Simulation summary

According to rVV10, Ga2 In2 S3 Se1 in Cm has a bulk modulus of 31 GPa.

According to rVV10, Pt1 S1 Sn1 Te3 in P3m1 has a bulk modulus of 49 GPa.

At the SevenNet-0 (machine-learned potential) level, L21 Co₂FeSn shows a bulk modulus of 192 GPa.

According to DFT-PBEsol, Sr2Au in I4/mcm has a bulk modulus of 29 GPa.

According to DFT-PBEsol, Mn1 Ni2 in C2/m (remark: not the ground state) has a bulk modulus of 175 GPa.

At the DFT-PBEsol level, Ag2CdGeSe2Te2 in C2 shows a bulk modulus of 47 GPa.

At the PET-OMat-S (machine-learned potential) level, GaAlB2As2P2 in Pm shows a bulk modulus of 94 GPa.

At the PET-OMat-S (machine-learned potential) level, Mg2Mn5STe6 in R3m (remark: not the ground state) shows a bulk modulus of 38 GPa.